Calculated properties

A (100)-oriented surface of CdZnS₂ (P4̄m2) (thickness t = 9.8 Å) was studied in HSE06, where its E_surf equals 0.42 J/m^2.
The (110) surface of Sc5Ru4Au (P4/mmm) (4.5 Å film) was studied in HSE06 (remark: doubtful: it includes the strain energy of another functional's geometry), where its E_surf equals 1.92 J/m^2.
Within HSE12s, a (101)-oriented surface of Ag₂HgI₄ (I4̄2m) (thickness t = 5.7 Å) (remark: doubtful: it includes the strain energy of another functional's geometry) is found to have an E_surf of 0.07 J/m^2.
A (110)-oriented surface of NiSbAs (Pmn2₁) (thickness t = 8.9 Å) was studied in MACE-MPA-0 (machine-learned potential), where its E_surf equals 0.64 J/m^2.
A (112̄0)-oriented surface of TiPd₂In (P6₃/mmc) (thickness t = 8.7 Å) was studied in PBEsol, where its E_surf equals 1.66 J/m^2.
The (001) surface of TiMoAl4 (Imma) (12.1 Å film) was studied in LDA (remark: doubtful: it includes the strain energy of another functional's geometry), where its E_surf equals 1.88 J/m^2.
The (10-10) surface of Sc3Rh4Cu (R-3m) (5.1 Å film) was studied in HSE12 (remark: doubtful: it includes the strain energy of another functional's geometry), where its E_surf equals 2.01 J/m^2.
Within PET-OMat-S (machine-learned potential), a (110)-oriented surface of Pt₅Cu (P4/mmm) (thickness t = 5.8 Å) is found to have an E_surf of 1.88 J/m^2.
Within MACE-MPA-0 (machine-learned potential), the (100) surface of Ti2RhSi2 (P4/mbm) (12.2 Å film) is found to have an E_surf of 2.14 J/m^2.
Within PBEsol, a (110)-oriented surface of Ge₄C (C2/m) (thickness t = 14.4 Å) is found to have an E_surf of 0.89 J/m^2.
A (010)-oriented surface of Ta₄W₃ (Cm) (thickness t = 8.0 Å) was studied in HSE06 (remark: doubtful: it includes the strain energy of another functional's geometry), where its E_surf equals 3.54 J/m^2.
The (11-20) surface of InAl2PSb2 (P3m1) (8.5 Å film) was studied in MS-B86bl (remark: doubtful: it includes the strain energy of another functional's geometry), where its E_surf equals 0.37 J/m^2.
Within BEEF-vdW, the (0001) surface of Pd8AuSn6 (R-3) (10.9 Å film) (remark: doubtful: it includes the strain energy of another functional's geometry) is found to have an E_surf of 0.58 J/m^2.
Within SevenNet-l3i5 (machine-learned potential), a (001)-oriented surface of Fe₄B₃ (C2/c) (thickness t = 11.1 Å) is found to have an E_surf of 3.00 J/m^2.
Within r²SCAN+rVV10, a (110)-oriented surface of RuIr₄Co₃ (P4/mmm) (thickness t = 5.6 Å) (remark: doubtful: it includes the strain energy of another functional's geometry) is found to have an E_surf of 3.20 J/m^2.
The (110) surface of Ba2LuWO6 (Fm-3m) (11.7 Å film) was studied in HSE06 (remark: doubtful: it includes the strain energy of another functional's geometry), where its E_surf equals 1.13 J/m^2.
Within MEAM (force field), a (0001)-oriented surface of η-TiNi₃ (P6₃/mmc) (thickness t = 14.4 Å) is found to have an E_surf of 2.10 J/m^2.
Within PBEsol, a (010)-oriented surface of Ca₂NiCuSn₄ (Amm2) (thickness t = 6.5 Å) (remark: doubtful: the cell's symmetry or starting geometry may have kept it from a lower structure) is found to have an E_surf of 0.84 J/m^2.
The (100) surface of TiTa (Cmmm) (4.6 Å film) was studied in PBEsol, where its E_surf equals 2.21 J/m^2.
The (010) surface of CsK2CdF5 (Immm) (9.6 Å film) was studied in LDA (remark: doubtful: it includes the strain energy of another functional's geometry), where its E_surf equals 0.54 J/m^2.
A (010)-oriented surface of NbCoAl (Pnma) (thickness t = 5.8 Å) was studied in PBEsol, where its E_surf equals 2.37 J/m^2.
Within PET-MAD-S 1.6 (machine-learned potential), a (100)-oriented surface of CdZn₂S₃ (Imm2) (thickness t = 7.7 Å) is found to have an E_surf of 0.48 J/m^2.
The (010) surface of Bi3AsS3 (P21/m) (10.3 Å film) was studied in PET-MAD-S 1.6 (machine-learned potential), where its E_surf equals 0.52 J/m^2.
Within r²SCAN, a (001)-oriented surface of EuCrO₃ (Pnma) (thickness t = 8.0 Å) (remark: not the ground state; doubtful: a label or description may not fit the structure that was computed) is found to have an E_surf of 1.43 J/m^2.